zinc-blende InP [F-43m], (110) surface, 6.3 Å film; DFT-LDA; computed E_g^dir: 1.050 eV; vs experiment: bulk InP (cubic (-43m), F-43m): band gap 1.35 eV